RbHTe (P-3m1) by DFT-r2SCAN => crystallographic density D_x 3.28 g/cm^3, cohesive energy 2.40 eV per atom
AgZnPO4 (I-4) by DFT-r2SCAN => crystallographic density D_x 4.70 g/cm^3, energy above the convex hull of competing phases 26 meV/atom, cohesive energy 4.50 eV per atom